We ran r2SCAN meta-GGA on Sr5Mn2Sn2Te3 (I4/mmm, no. 139) and found that its density is 4.87 g/cm³ and its cohesive energy is 3.67 eV/atom. We ran r2SCAN+rVV10 on Rb2Te2 (P4/mbm, no. 127) and found that its density is 4.56 g/cm³ and its cohesive energy is 2.68 eV/atom. We ran r2SCAN+U+rVV10 on Rb2LiMoCl6 (R-3m, no. 166) and found that its density is 3.20 g/cm³ and its energy above competing phases is -23 meV/atom. When Sr12Ni2Sn3 (I4/mmm, no. 139) is calculated with r2SCAN meta-GGA, the density is 4.00 g/cm³, the cohesive energy is 2.70 eV/atom and the states at Fermi level is 0.39 per eV per atom.